DFT results

Ti2N (space group P42/mnm), dissolved Ta, rich limits set by the pure elements or spontaneous vacancies, ignoring other compounds by RPBE on r²SCAN geometries (remark: the same calculation in r2SCAN missed its lab check) → equilibrium Ea for Ti-vacancy-assisted diffusion from the ground-state site, Ti-rich 6.28 eV, activation energy for Ti-vacancy-mediated diffusion at equilibrium under N-rich conditions, referenced to the most stable site 4.50 eV
Ti5Si3 (space group P63/mcm), dissolved W, rich limits set by the pure elements or spontaneous vacancies, ignoring other compounds by optB86b-vdW on r²SCAN geometries (remark: the same calculation in r2SCAN missed its lab check) → equilibrium Ea for Ti-vacancy-assisted diffusion from the ground-state site, Ti-rich 5.82 eV, activation energy for Ti-vacancy-mediated diffusion at equilibrium under Si-rich conditions, referenced to the most stable site 4.58 eV